According to DFT (r2SCAN), Sc4CSe3 in Cmmm has a density of 4.82 g/cm³, a cohesive energy of 5.52 eV/atom and a states at Fermi level of 0.361 per eV per atom.
At the r²SCANh level, Cu1 Ga1 S1 Te1 in Cc, no. 9 shows a volume of 23 Å³ per atom.
At the hybrid DFT (HSE06) level, the zinc nickel scandium oxide Zn$_{8}$NiSc$_{15}$O$_{32}$ in C2/m, no. 12 shows a volume of 12 Å³ per atom.
At the r²SCAN+rVV10 level, B1 Ba1 S3 in P2$_{1}$/c, no. 14 shows a calculated band gap of 2.9 eV.
At the DFT (r2SCAN) level, Ta2MoTc in Fm-3m shows a bulk modulus of 256 GPa.
At the r²SCAN+U level, Cd1 O10 P2 V2 in P2$_{1}$/c, no. 14 shows a bulk modulus of 98 GPa.
At the RPBE level, the (1 0 0) surface of niobium tetratelluride (NbTe$_{4}$) in P4/mcc, no. 124 shows an adsorption energy of H by RPBE of 0.37 eV, an adsorption energy of N by RPBE of 2.31 eV and an adsorption energy of H less that of N by RPBE of -1.938 eV.
According to DFT (r2SCAN), the (0 0 1) surface of scandium titanium phosphide ScTiP in P4/nmm, no. 129 has a surface energy of 1.3 J/m².
According to DFT (r2SCAN), the (0001) 1:2 ordered perovskite barium cobalt niobate surface has a surface energy of 1.0 J/m².
According to DFT (r2SCAN), the calcium cobalt iridium oxide Ca$_{2}$CoIrO$_{6}$ in P2$_{1}$/c, no. 14 has a volume of 11 Å³ per atom.
At the r²SCAN+rVV10 level, the rubidium indium oxide RbInO$_{2}$ in R$\bar{3}$m, no. 166 shows a formation energy of -1.8 eV per atom.
According to r²SCAN0, B16 Cr1 O48 Sr7 Zr8 in P$\bar{1}$, no. 2 has a density of 4.09 g/cm³ and an energy above competing phases of 24 meV/atom.